DFT results

When La4YZr3Bi2Sb2 [C2] is calculated with DFT-r2SCAN, the avg. NN distance at the Y site (8 neighbors) is 3.192 angstrom.